Computed values

Crystal; Symmetry; Case; Functional; Remark; 0 K emission peak width (FWHM) for capture of a CBM electron by the -1 charge state [eV]; Emission FWHM at 0 K for hole capture in charge state -2 [eV]
β-Si3N4; P63/m; Au on Si's site, net spin 0 μB at charge -1 and 1 μB at charge -2, in a metastable form at charge -2; DD-r2SCAN; "the spin is unsure; a lower electronic state was found; such values missed their lab check"; 0.40; 0.41